DFT results

Re₂C (space group P6₃/mmc) by r2SCAN+SOC → mean density of states in a window of roughly ±0.4 eV centred on EF 0.250 states/eV per atom
Si₄CGe₃ (space group Amm2), Bi_Si (next to 2 C), site fraction 1/16 by LDA → mean density of states in a window of roughly ±0.4 eV centred on EF 0.147 states/eV per atom
Zr4Co7Si6 (space group Im-3m), Hf substituting for Zr, 1 in 8 by PBEsol → mean density of states in a window of roughly ±0.4 eV centred on EF 0.529 states/eV per atom
Co3S4 (space group Fd-3m) by LDA → mean density of states in a window of roughly ±0.4 eV centred on EF 0.670 states/eV per atom
CoFe (space group C2/m), Ni_Co (8-fold site), 25% Ni substitution by PBE → mean density of states in a window of roughly ±0.4 eV centred on EF 0.918 states/eV per atom, degree of spin polarisation around EF -60.25 %, total spin magnetic moment of the cell 16.51 μ_B, max. atomic spin moment ms 2.702 μ_B
Zr5Al2C3 (space group C2/m), neutral B interstitial, 30-atom cell by r2SCAN → mean density of states in a window of roughly ±0.4 eV centred on EF 0.269 states/eV per atom
Sn₂Si₃ (space group Cm), neutral V_Si (site 1 of 6), 30-atom supercell by PBEsol → mean density of states in a window of roughly ±0.4 eV centred on EF 0.224 states/eV per atom
MgZnSe₂ (space group P4/mmm), Cl_Se (next to 4 Mg and 2 Zn), site fraction 1/16 by r2SCAN+SOC → mean density of states in a window of roughly ±0.4 eV centred on EF 0.050 states/eV per atom
HfTiCO (space group R3m), neutral Ti_Hf, 28-atom supercell by r2SCAN → mean density of states in a window of roughly ±0.4 eV centred on EF 0.363 states/eV per atom
B2 ScCu (space group Pm-3m) by PBE → mean density of states in a window of roughly ±0.4 eV centred on EF 0.828 states/eV per atom
ReWMo₂P₄As₄ (space group P1) by PBE → mean density of states in a window of roughly ±0.4 eV centred on EF 0.266 states/eV per atom
Ag6AsPO8 (space group P23) by PBEsol (remark: doubtful) → mean density of states in a window of roughly ±0.4 eV centred on EF 0.081 states/eV per atom
Ge₂SbGaTe₅ (space group P3m1) by LDA → mean density of states in a window of roughly ±0.4 eV centred on EF 0.372 states/eV per atom
delta-TiH2 (space group Fm-3m), Mn substituting for Ti, 1 in 8 by r2SCAN → mean density of states in a window of roughly ±0.4 eV centred on EF 0.397 states/eV per atom, degree of spin polarisation around EF -14.24 %, total spin magnetic moment of the cell 3.398 μ_B, max. atomic spin moment ms 3.688 μ_B
LaPt2Si2 (space group P4/nmm), Pd substituting for Pt (4-fold site), 25% Pd by r2SCAN+rVV10 → mean density of states in a window of roughly ±0.4 eV centred on EF 0.444 states/eV per atom
ThCr2Si2-type YIr₂Si₂, neutral Si_Ir, 25-atom supercell by LDA → mean density of states in a window of roughly ±0.4 eV centred on EF 0.348 states/eV per atom
HfFeGe (space group P6̄2m) by PBEsol → mean density of states in a window of roughly ±0.4 eV centred on EF 0.687 states/eV per atom
ThPt2Si2 (space group Immm), neutral Si-on-Pt antisite, under -1.2% of biaxial strain in the (100) plane, 25-atom cell by r2SCAN → mean density of states in a window of roughly ±0.4 eV centred on EF 0.385 states/eV per atom
Hf₃WC₄ (space group R3̄m) by PBE → mean density of states in a window of roughly ±0.4 eV centred on EF 0.222 states/eV per atom
manganese monotelluride (space group Cmcm) by PBEsol → mean density of states in a window of roughly ±0.4 eV centred on EF 0.641 states/eV per atom, max. atomic spin moment ms 3.656 μ_B [experiment: MnTe (NiAs type, P63/mmc): ordered moment = 5 μB (for Mn)]
rhombohedral bismuth iron oxide (space group R3c) by PBE (remark: not the ground state) → mean density of states in a window of roughly ±0.4 eV centred on EF 0.551 states/eV per atom, degree of spin polarisation around EF -49.64 %, max. atomic spin moment ms 3.155 μ_B [experiment: ordered moment = 3.8 μB (for Fe, approximate)]
BaPb₃ (space group R3̄m) by PBEsol → mean density of states in a window of roughly ±0.4 eV centred on EF 0.507 states/eV per atom
YC₆ (space group P6₃/mmc) by PBEsol → mean density of states in a window of roughly ±0.4 eV centred on EF 0.219 states/eV per atom
PtCuAl₄ (space group I422) by r2SCAN+rVV10 → mean density of states in a window of roughly ±0.4 eV centred on EF 0.330 states/eV per atom